DFT results

At the DFT-r2SCAN level, BaInAl in No. 12 shows a states at the Fermi level per eV per atom of its element (Ba 5d) of 0.12, a states at the Fermi level per eV per atom of its element (In 5s) of 0.031, a states at the Fermi level per eV per atom of its element (In 5p) of 0.099 and a states at the Fermi level per eV per atom of its element (Al 3p) of 0.11.